formula & symmetry & case & functional & result \\
\hline
MnNb$_2$Se$_4$ & No. 12 & spins antiparallel between neighbouring (110) planes & PBEsol & density of states within about 0.4 eV of the Fermi level 0.481 states/eV per atom; largest spin moment on one atom 3.631 μB; energy relative to the ferromagnetic start -34.62 meV per Mn atom \\
Sn$_2$Ni$_2$Np & No. 139 & - & PBEsol+SOC & density of states within about 0.4 eV of the Fermi level 1.694 states/eV per atom; largest spin moment on one atom 3.444 μB; largest orbital moment on one atom, in size 3.756 μB \\